Q: What does r2SCAN meta-GGA give for AgIrF5 (C2/c)?
A: The gap slope with pressure is -45.1 meV/GPa, the theoretical gap slope with log volume is 1.15 eV, the theoretical least direct gap slope with log volume is 1.02 eV, the log moment slope with log volume is 0.45 and the hydrostatic bulk modulus is 25.4 GPa.